LuPt2Ni [P4/mmm]
functional: DFT-PBEsol
ΔEf: -0.8 eV atom⁻¹

rhombohedral AgAsI6Li2 [#148], 2 GPa
functional: B3PW91
theoretical minimum direct energy gap: 3.122 eV